Simulation summary

1. F-substituted Cl:Si(100)-(2×1) (0.8 F/nm² replacing Cl, originally one Cl per dimer atom), recoil ejection of F from the surface, F atom 0.44 Å below the topmost atom, with 1 F-Si bond to the surface, recoil along the outward surface normal, 1.18 nm² cell, 0 K: RPBE on r2SCAN geometries (remark: the same calculation in r2SCAN missed its lab check on differences between elements' cohesive energies) frozen-atom removal energy (to take neutral F far away with every atom frozen) 5.53 eV
2. rearranged a-Si3N4 + F + NH system, recoil ejection of SiF from the surface, T = 0 K, supercell area 1.16 nm², outward normal recoil of the whole SiF species, with its Si atom 1.49 Å deeper than the topmost atom and 3 Si–N bonds to the surface: r2SCAN+rVV10 on r2SCAN geometries (remark: not checked against measurements; a learned potential made the glass) frozen-atom removal energy (to take neutral SiF far away with every atom frozen) 12.46 eV